First-principles data

compound, space group, case, method, remark, result
baddeleyite-type hafnium(IV) oxide, -, "aluminum dopant on a hafnium site paired with a tantalum dopant on a hafnium site, charge +1, spin 1/2, about C1 symmetry, nucleus: O with 3 Hf at 2.03 to 2.16 Å, 2.76 Å from the atom with the most spin", r2SCAN on HSE06 geometries, "a lower, rearranged state exists; in a test radical the isotropic part was over 25% off the all-electron value", ¹⁷O Fermi contact term -11.1 MHz; A_dip(¹⁷O) (A∥ = A_iso + 2A_dip) -9.30 MHz
monoclinic zirconium(IV) oxide, -, "fluorine dopant on an oxygen site paired with a lanthanum dopant on a zirconium site, charge +1, spin 1/2, on the O site with 3 Zr at a mean 2.09 Å, about C1 symmetry, nucleus: O with 2 Zr at 2.06 to 2.12 Å, 1 O at 2.10 Å and 1 La at 2.36 Å, with the most spin", r2SCAN on HSE06 geometries, "a lower, rearranged state exists; in a test radical the isotropic part was over 25% off the all-electron value", ¹⁷O Fermi contact term -78.7 MHz; A_dip(¹⁷O) (A∥ = A_iso + 2A_dip) -75.9 MHz
α-Al2O3, R-3c, "N on O's site next to interstitial Cu, charge +3, spin 3/2, about C1 symmetry, nucleus: O with 4 Al at 1.90 to 2.12 Å and 1 Cu at 1.91 Å, 2.73 Å from the atom with the most spin", DD-PBE0 on HSE06 geometries, -, ¹⁷O Fermi contact term -15.1 MHz; A_dip(¹⁷O) (A∥ = A_iso + 2A_dip) -10.4 MHz; quadrupolar coupling constant χ of oxygen-17 -3.49 MHz; net unpaired spin inside the atomic Voronoi polyhedron 0.164 electrons